| Compound | Symmetry | System | Theory | Remark | Result |
|---|---|---|---|---|---|
| RbAgO | P4/nmm, #129 | - | PBEsol+D3(BJ) | doubtful: it includes the strain energy of another functional's geometry | energy of formation -0.22 eV per atom |
| Ga₂Al₃P₄As | R3m, #160 | - | MACE-MPA-0 (machine-learned potential) | - | lowest optical phonon at the zone centre (negative if imaginary) 56.04 cm⁻¹ |
| GeS | - | sheet | r²SCAN | - | lattice constant a 3.533 Å; lattice constant b 4.678 Å; mean distance to the nearest neighbour 2.407 Å; height between the outermost atoms 2.608 Å |
| ScIn₂GaN₄ | Cm, #8 | -1.5% equibiaxial strain in (001) | GGA-PBEsol | - | volume 13.9 Å³ per atom |
| CuAu-ordered GaAlAs₂ | - | - | DFT-LDA | - | lowest optical phonon at the zone centre (negative if imaginary) 85.07 cm⁻¹ |
| anhydrite (CaSO₄) | Cmcm, #63 | +1.6% strain applied along the [100] axis | GGA-PBEsol | - | mean electron mass 0.53 electron masses |
| InGaAlN₃ | Imm2, #44 | - | revPBE | - | energy of formation -0.03 eV per atom |
| cubic perovskite AgMgF3 | Pm-3m | - | GGA-PBEsol | - | shear modulus (Hill average) 38.99 GPa; Young's modulus (Hill average) 101.9 GPa; elastic constant C11 158.3 GPa; elastic constant C12 52.43 GPa; elastic constant C44 31.71 GPa |